DFT results

Task: estimate the r2SCAN result for the (331) surface of cubic platinum zinc antimonide PtZnSb [F$\bar{4}$3m, No. 216].
Answer: E$_{surf}$ 0.84 J m⁻²

Q: What does r2SCAN give for the (111) surface of C15 ZrCo$_2$ [Fd$\bar{3}$m, No. 227]?
A: The E$_{surf}$ is 2.43 J m⁻².

Task: estimate the r2SCAN result for the (010) surface of monoclinic ZnNiGe$_2$O$_6$ [C2/c, No. 15].
Answer: E$_{surf}$ 0.88 J m⁻²

Task: estimate the r2SCAN result for the (112) surface of Lu2Ni2Al [Immm] (no spin).
Answer: E$_{surf}$ 1.48 J m⁻²

Q: What does r2SCAN give for the (100) surface of cubic perovskite PbZrO$_3$ (remark: perhaps lowered by a distortion)?
A: The E$_{surf}$ is 1.00 J m⁻².

Q: What does r2SCAN give for the (311) surface of CoPd6Cu [Fm-3m]?
A: The E$_{surf}$ is 1.73 J m⁻².

Q: What does r2SCAN give for the (11$\bar{1}$) surface of monoclinic ZrGe$_2$O$_6$ [C2/c, No. 15]?
A: The E$_{surf}$ is 0.83 J m⁻².

Q: What does RPBE give for the (211) surface of Pd3S4 [Fd-3m]?
A: The E$_{surf}$ is 0.44 J m⁻².

Q: What does r2SCAN give for the (010) surface of monoclinic Zn$_{16}$PSe$_{15}$ [Cm, No. 8]?
A: The E$_{surf}$ is 0.39 J m⁻².

Q: What does r2SCAN give for the (0001) surface of trigonal Ag$_{18}$CuN$_6$Se$_5$O$_{18}$ [P3, No. 143]?
A: The E$_{surf}$ is 0.41 J m⁻².

Task: estimate the r2SCAN result for the (150) surface of Ca2Pt4Zn3 [Cmce].
Answer: E$_{surf}$ 1.22 J m⁻²

Task: estimate the r2SCAN result for the (102) surface of tetragonal gadolinium bismuth oxide Gd$_2$BiO$_2$ [I4/mmm, No. 139].
Answer: E$_{surf}$ 0.84 J m⁻²